At the r2SCAN level, Hf substituting for In (site 2 of 3) in ZnIn3AsSe4 (P1) (1 in 12) shows an a-axis length of 5.894 Å, a unit-cell edge length b of 7.147 Å, a c of 7.233 Å, a mean dopant-site bond length (CN = 4) of 2.560 Å and a relative change in volume per atom of 0.684 %.
At the rVV10 level, a two-dimensional (2D) nanosheet of monoclinic In₃GaTe₂Se₂ (Pm) (2-layer slab) shows a computed Eg^dir of 0.650 eV.
According to r2SCAN, neutral Li in an interstitial position in trigonal SrZrTeO₆ (P312) (pure-element reservoirs, 27-atom supercell) has a ΔEf of -1.23 eV.
According to r2SCAN-L, a neutral Pt vacancy defect (site 1 of 5) in tetragonal NbPt₁₂Al₃ (P4/mmm) (pure-element reservoirs, 32-atom supercell) (remark: doubtful: it includes the strain energy of another functional's geometry) has a ΔEf of 1.48 eV.